Simulation summary

As2Te3 [P21/c] by r²SCAN+rVV10 → mass density 5.74 g/cc, ΔE vs. competing phases 23 meV atom⁻¹, cohesive energy 2.71 eV per atom [expt.: density 6.1 g/cm³; As2Te3 (C2/m): cohesive energy 2.64 eV per atom (heats of formation)]
intermetallic HfV2 (11-22) [P6_3/mmc] by DFT (r2SCAN) → vacuum work function 3.79 eV
Zn4PSeSCl [Pmmn], (001) surface by DFT (r2SCAN) → ionization potential (IP) 5.87 eV
Sc2Ge2O7 [C2/c] by DFT (r2SCAN) → magnetic moment per atom 0.00 Bohr magnetons per atom
MgAu2P2S6 [C2/m] by r²SCANh → calculated Eg 2.82 eV
BaCaMgMoO6 [R3], (2-1-16) surface by DFT (r2SCAN) → γ_surf 1.17 J m⁻²
ordered In2Se2.5S0.5 [Imma] by r²SCAN+rVV10 → atomic volume 26.9 A^3/atom
CsLiB2C14 [P-6m2] by DFT (r2SCAN) → formation enthalpy -0.12 eV per atom
thallium tantalum oxide (Tl3TaO4) [Imm2] by DFT (r2SCAN) → mass density 8.30 g/cc, cohesive energy 4.97 eV per atom
KSc(CO3)2 (0001) [R-3] by DFT (r2SCAN) (remark: may be polar) → γ_surf 1.05 J m⁻²
MgRuSi [P-62m] by DFT (r2SCAN) → average vacancy-set energy 1.19 eV
Ir6Pt2B8IBr2 [P-1] by DFT-PBEsol → bulk modulus K 45 GPa
scandium hafnium titanium nitride (ScHf4Ti2N8) [C2/m], He(i) defect by DFT (r2SCAN) → Δμ_tot of the cell upon incorporation of a single He atom 0.00 Bohr magnetons
thallium indium oxide (Tl3InO6) [R-3] by hybrid DFT (HSE06) → atomic volume 14.2 A^3/atom
Lu2Ti2O5Se2 [I4/mmm] by DFT (r2SCAN) → atomic volume 15.4 A^3/atom
gold scandium gallium oxide (Au3Sc2GaO6) [C2/m] by DFT (r2SCAN) → mass density 8.87 g/cc, cohesive energy 5.22 eV per atom
tantalum aluminum silicide (TaAlSi) [Fdd2] by r²SCAN+rVV10 → mass density 8.56 g/cc, ΔE vs. competing phases 71 meV atom⁻¹, cohesive energy 6.02 eV per atom, total DOS at the Fermi energy 0.28 per eV per atom
cesium tantalum selenide (Cs4Ta7Se14) [P6_3/m] by DFT (r2SCAN) → mass density 6.77 g/cc, ΔE vs. competing phases 93 meV atom⁻¹, cohesive energy 4.82 eV per atom
magnesium cadmium vanadium fluoride (Mg3CdV4F16) [Immm], (110) face by r²SCAN+U → γ_surf 0.83 J m⁻²
intermetallic Zr6Ru6OsAl (8-3-52) [R-3] by DFT (r2SCAN) → γ_surf 2.56 J m⁻²
hafnium zirconium oxide (HfZr3O) [Pm-3m] by r²SCAN+rVV10 → magnetic moment per atom 0.00 Bohr magnetons per atom
lead beryllium oxide (PbBe3O4) [Ama2], (111) face by DFT (r2SCAN) → γ_surf 0.90 J m⁻²
intermetallic SrLaNiCu2 (101) [Cmcm], no spin by DFT (r2SCAN) → γ_surf 0.79 J m⁻²
Ta4FeSiB2 [I4/mcm], (112) surface by DFT (r2SCAN) → vacuum work function 3.73 eV